Simulation summary

r2SCAN meta-GGA run on Ga3AlP4 in I-42m finished: hole polaron mass = 0.48 m_e
r2SCAN meta-GGA run on CdZnGe2As4 in I-4 finished: hole polaron mass = 0.25 m_e